Q: What does r²SCAN give for Mn at the Σ7 (111) twist grain boundary in fcc Cu (substitutional (Cu replaced), solute loading 0.86 atoms per nm²) (remark: the solute changed the boundary's structure)?
A: The min. Mn-Cu interatomic distance, d<sub>min</sub> is 2.47 Å, the Bader partial charge on the Mn solute is 0.70 e, the additional expansion perpendicular to the boundary plane vs. the clean boundary is 0.01 Å and the magnetic moment of the Mn solute is 3.90 μ_B.

Q: What does r²SCAN give for Mn substituting for Cu at the (211) twin boundary in θ-CuAl2 (solute coverage 1.36 atoms/nm²) (remark: may include another fault beside the boundary)?
A: The min. Mn-Cu interatomic distance, d<sub>min</sub> is 2.39 Å, the min. Mn-Al interatomic distance, d<sub>min</sub> is 2.47 Å and the additional expansion perpendicular to the boundary plane vs. the clean boundary is 0.00 Å.